First-principles data

1. ScFeAl2 (P4/mmm, tetragonal), neutral antisite Sc on the Al sublattice (ScAl), 32-atom cell: DFT-PBEsol average outward displacement of the defect's nearest neighbors 0.040 Å, largest displacement of a host atom 0.085 Å
2. Ag15InSn4 (P4/mmm, tetragonal), neutral antisite In on the Ag sublattice (InAg) (site 3 of 6), 40-atom cell: DFT-r2SCAN average outward displacement of the defect's nearest neighbors 0.044 Å, largest displacement of a host atom 0.088 Å
3. Ti2W4CN5 (P3m1), neutral N vacancy (site 1 of 5), 48-atom cell: DFT-r2SCAN average outward displacement of the defect's nearest neighbors -0.043 Å, largest displacement of a host atom 0.054 Å
4. LiScNiSi (F-43m, cubic), neutral antisite Li on the Si sublattice (LiSi), 32-atom cell: DFT-r2SCAN average outward displacement of the defect's nearest neighbors 0.058 Å, largest displacement of a host atom 0.097 Å
5. ZrMo3S5Te3 (P3m1, trigonal), neutral antisite Te on the S sublattice (TeS) (site 2 of 5), 36-atom cell: r²SCAN+D3(BJ) average outward displacement of the defect's nearest neighbors 0.126 Å, largest displacement of a host atom 0.146 Å
6. Ti3MoNi2 (P4/mmm, tetragonal), neutral antisite Ti on the Ni sublattice (TiNi), 24-atom cell: DFT-r2SCAN average outward displacement of the defect's nearest neighbors 0.024 Å, largest displacement of a host atom 0.075 Å
7. Zr2NiAl8 (P4/mmm, tetragonal), neutral missing Zr atom (VZr), 33-atom cell: DFT-r2SCAN average outward displacement of the defect's nearest neighbors -0.071 Å, largest displacement of a host atom 0.088 Å
8. MgPtPdAg (Pmmm), neutral Ag-on-Pt antisite, 32-atom cell: DFT-r2SCAN average outward displacement of the defect's nearest neighbors 0.025 Å, largest displacement of a host atom 0.068 Å
9. Mg2ScAu4Al (R-3m, rhombohedral), neutral antisite Sc on the Mg sublattice (ScMg), 32-atom cell: DFT-r2SCAN average outward displacement of the defect's nearest neighbors 0.006 Å, largest displacement of a host atom 0.153 Å
10. CrSnO4 (I-4m2, tetragonal), neutral antisite Cr on the Sn sublattice (CrSn), 30-atom cell: DFT-PBEsol average outward displacement of the defect's nearest neighbors -0.147 Å, largest displacement of a host atom 0.194 Å
11. YCu4Zn2 (I4/mmm, tetragonal), neutral antisite Y on the Cu sublattice (YCu), 28-atom cell: DFT-r2SCAN average outward displacement of the defect's nearest neighbors 0.166 Å, largest displacement of a host atom 0.469 Å
12. beta-CsBiS2 (P21/c), neutral S vacancy (6-fold site), 32-atom cell: DFT-r2SCAN average outward displacement of the defect's nearest neighbors -0.186 Å, largest displacement of a host atom 0.544 Å
13. Mn4CrO8 (C2/m, monoclinic), neutral antisite Cr on the Mn sublattice (CrMn) (site 1 of 3), 26-atom cell: DFT-r2SCAN (remark: not the ground state) average outward displacement of the defect's nearest neighbors -0.036 Å, largest displacement of a host atom 0.137 Å
14. RbKI2O6 (Pm), neutral O vacancy (3-fold site), 30-atom cell: DFT-HSE06 average outward displacement of the defect's nearest neighbors -0.272 Å, largest displacement of a host atom 0.538 Å
15. ScInSe2 (R-3m, rhombohedral), neutral missing Sc atom (VSc), 28-atom cell: DFT-r2SCAN average outward displacement of the defect's nearest neighbors 0.093 Å, largest displacement of a host atom 0.378 Å
16. CaGd2O4 (Fd-3m, cubic), neutral missing Gd atom (VGd), 28-atom cell: DFT-PBEsol average outward displacement of the defect's nearest neighbors 0.337 Å, largest displacement of a host atom 0.411 Å
17. Hf4N5 (I4/m), neutral Hf vacancy, 36-atom cell: DFT-r2SCAN average outward displacement of the defect's nearest neighbors 0.145 Å, largest displacement of a host atom 0.298 Å
18. Ge11Si (P1, triclinic), neutral antisite Si on the Ge sublattice (SiGe) (site 2 of 6), 36-atom cell: DFT-r2SCAN average outward displacement of the defect's nearest neighbors -0.040 Å, largest displacement of a host atom 0.040 Å
19. La2Ir2Pt2P3 (I-4m2, tetragonal), neutral missing P atom (VP) (4-fold site), 36-atom cell: DFT-r2SCAN average outward displacement of the defect's nearest neighbors -0.059 Å, largest displacement of a host atom 0.131 Å
20. KMgCuS2 (P2/c, monoclinic), neutral missing Mg atom (VMg), 40-atom cell: DFT-r2SCAN average outward displacement of the defect's nearest neighbors 0.334 Å, largest displacement of a host atom 0.843 Å
21. In4Ga4P3As5 (Pm), neutral Ga vacancy (site 3 of 4), 32-atom cell: DFT-r2SCAN average outward displacement of the defect's nearest neighbors -0.124 Å, largest displacement of a host atom 0.343 Å
22. MoBiF6 (R-3), neutral Mo-on-Bi antisite, 32-atom cell: DFT-r2SCAN average outward displacement of the defect's nearest neighbors -0.186 Å, largest displacement of a host atom 0.284 Å
23. MnFeGa2 (P4/mmm), neutral Fe-on-Mn antisite, 32-atom cell: DFT-r2SCAN average outward displacement of the defect's nearest neighbors -0.019 Å, largest displacement of a host atom 0.049 Å
24. TiMo3Se2Te6 (P3m1, trigonal), neutral missing Se atom (VSe) (next to 3 Ti), 36-atom cell: r²SCAN+rVV10 average outward displacement of the defect's nearest neighbors 0.854 Å, largest displacement of a host atom 2.147 Å